Calculated properties

| Crystal | Space group | Case | Method | Remark | Result |
|---|---|---|---|---|---|
| a free-standing (101) film of 3 cation layers cut from polar orthorhombic (Pca21) HfO2 | - | polar axis c, bare, faces named by its polarization as cut | r²SCAN+rVV10 | not checked against measurements; the film left that phase as it relaxed, and what it became depends on the search | layer-averaged cation Bader charge (cation layer 1, numbered from the positive face of the polarisation) 2.57 e; layer-averaged cation Bader charge (cation layer 2, numbered from the positive face of the polarisation) 2.62 e; layer-averaged cation Bader charge (cation layer 3, numbered from the positive face of the polarisation) 2.57 e |
| an O vacancy with 2 N in place of 2 O beside it near the interface of amorphous SiO2 on amorphous InGaZnO4 (model 2) | - | 0.5 Å into the amorphous InGaZnO4 from interface 2 | TASK | one site in one model; one charge is only metastable; the glass itself may hold the carrier; the defect moves or rebonds away from this site; includes a wider rearrangement of the stack; the same calculation in HSE06 missed its lab check | thermodynamic charge-state transition energy (0/-2) measured from the valence band top of amorphous InGaZnO4 2.72 eV |
| gaseous ZnMe2(NCMe) | - | name: (acetonitrile)dimethylzinc | ωB97M-V//ωB97X-D3(BJ) | not checked against measurements | ionisation energy (vertical) 8.57 eV; adiabatic ionization potential 7.56 eV |
| Si(nPr)(OMe)3 adsorbed on bare Ru(0001) | - | coverage 0.63 × 10¹⁴ cm⁻², molecular state | vdW-DF2 | - | length of the shortest adsorbate-to-surface O-Ru bond 2.43 angstrom |
| gas-phase dissociation tBuF⁺ → tBu⁺ + F | - | parent molecule: tert-butyl fluoride | ωB97M-V//ωB97X-D3(BJ) | not checked against measurements | energy change on dissociation at 0 K 1.21 eV |
| monoclinic gallium oxide | - | migration of the zinc interstitial, path: the lowest for long-range travel along one line, charge +2 | HSE | an unconfirmed saddle; not checked against measurements | activation barrier for hopping 0.66 eV |
| KHg2 | Imma | relaxed using the r2SCAN functional, a the shortest axis and c the longest | PBEsol + Boltzmann transport with a constant relaxation time | the same calculation in r2SCAN missed its lab check on Hall coefficients for a constant mean free path | normal Hall coefficient at 295 K (low field along a, negative for n-type conduction) -3.96 ×10⁻¹⁰ m³/C; low-field Hall coefficient R_0 for H ∥ b at T = 295 K -1.66 ×10⁻¹⁰ m³/C; weak-field ordinary Hall constant at 295 K for a c-axis field (positive if hole-like) -2.18 ×10⁻¹⁰ m³/C; ordinary Hall coefficient R_0 in the weak-field limit at 295 K, averaged over directions (negative for electron-like carriers) -2.60 ×10⁻¹⁰ m³/C |
| amorphous multicomponent oxide with In, Ga and Zn cations in a mole ratio of 2:1:1 | - | Zn atom (bonded to 4 O; 2.77 Å from the defect) at interstitial H (charge +1; as a hydroxyl; nearest metals Ga at 2.3 Å, Zn at 2.5 Å, In at 2.7 Å, Ga at 2.7 Å and Zn at 2.8 Å) | LAK on r²SCAN geometries | such values missed their lab check; a learned potential made the glass | ⁶⁷Zn quadrupole coupling C_Q (eQV_zz/h) -30.2 MHz |
| gas-phase reaction ReCp(CO)2(CNMe) → ReCp(CO)2 + CNMe | - | CNMe: methyl isocyanide | a collision-limit estimate on r²SCAN-D4//PBE0-D3(BJ) | not checked against measurements | log10 of an upper bound on the high-pressure rate constant in s⁻¹ at 200 °C -15.8; log10 of an upper bound on the high-pressure rate constant in s⁻¹ at 300 °C -9.9; log10 of an upper bound on the high-pressure rate constant in s⁻¹ at 400 °C -5.8 |
| cell of 16 MgO formula units in the NaCl structure with 6 Be substituting for Mg | - | lowest-energy configuration found, zero stress, space group P1, pseudocubic axes with a ≤ b ≤ c | PBEsol on r²SCAN+rVV10 geometries | not checked against measurements; the rock-salt cell is probably only metastable; the rock-salt cell is far from its ideal form | average a-axis dynamical effective charge of oxygen -1.83 e; mean O BEC along b -1.83 e; avg. O Born effective charge (BEC, cc component) -1.95 e |
| H⁻ + SiFClBr⁺ ion-pair channel of gas-phase SiHFClBr under electron impact | - | - | ωB97M-V//ωB97X-D3(BJ) | not checked against measurements | thermodynamic energy threshold E_thr at 0 K 11.14 eV |
| amorphous SiO2 with 4.1 OH per nm² | - | reacted Mo(NtBu)2(NMe2)2 (turned into C12H31MoN4 (with H from the slab, on O)), coverage 0.34 per nm² | r²SCAN on r²SCAN+rVV10 geometries | one small patch, and a learned potential made the glass; the surface is metastable, as it has a lower form; other products may be lower | adsorbate-induced vacuum level shift relative to the adsorbate-free surface -0.35 eV |